formula & symmetry & functional & index of refraction (n) & linear birefringence & measured \\
\hline
W₃Ca₂Cs₂O₁₂ & P2₁3 & r²SCAN, of the electrons alone, at long wavelengths & 1.626 & 0.000 & - \\
Hf₂SmCsO₆ & Pmc2₁ & r²SCAN, of the electrons alone, at long wavelengths & 2.102 & 0.016 & - \\
W₄Sr₇O₁₉ & C2/c & r²SCAN, of the electrons alone, at long wavelengths & 2.049 & 0.068 & - \\
PaLaO₄ & I4₁/amd & r²SCAN, of the electrons alone, at long wavelengths & 2.275 & 0.033 & - \\
ScCuSeS & C2/m & r²SCAN, of the electrons alone, at long wavelengths & 3.090 & 0.107 & - \\
Pb₂K₂Si₂O₇ & P-3m1 & r²SCAN, of the electrons alone, at long wavelengths & 1.838 & 0.176 & Pb2K2Si2O7 (phase not stated): refractive index 1.72 (at 589 nm, least principal value) \\
Ti₂NdLiO₆ & Pmc2₁ & PBEsol, of the electrons alone, at long wavelengths & 2.388 & 0.094 & - \\
VLaBa₂O₆ & Cmc2₁ & r²SCAN, of the electrons alone, at long wavelengths & 1.878 & 0.087 & - \\
LuBO₃ & P6₃22 & r²SCAN, of the electrons alone, at long wavelengths & 1.804 & 0.036 & - \\
HfPbO₃ & R3c & r²SCAN, of the electrons alone, at long wavelengths & 2.329 & 0.037 & - \\
Cs2LaYS4 & R-3m & r²SCAN, of the electrons alone, at long wavelengths & 2.118 & 0.152 & - \\
Lu₂Si₂O₇ & C2/m & r²SCAN, of the electrons alone, at long wavelengths & 1.761 & 0.063 & Lu2Si2O7 (C2/m): refractive index 1.74 (Ce-doped) \\